Q: What does r²SCAN+rVV10 give for the 180° domain wall on (31-40) in wurtzite CdS (an IDB* with a kink every 3½ cells, whose step moves those kinks, at -3% biaxial strain across the polar axis)?
A: The mean bond distance around Cd atoms in the domain interior is 2.510 Å, the mean Cd bond length at the domain wall is 2.506 Å and the average Cd bond length at the saddle point of domain-wall motion is 2.503 Å.

Q: What does r²SCAN+rVV10 give for the 180° polarization domain wall on (21-30) in wurtzite-structure CdSe (an IDB* with a kink every 2½ cells, whose step moves those kinks, at +3% biaxial strain across the polar axis)?
A: The mean bond distance around Cd atoms in the domain interior is 2.673 Å, the mean Cd bond length at the domain wall is 2.678 Å and the average Cd bond length at the saddle point of domain-wall motion is 2.693 Å.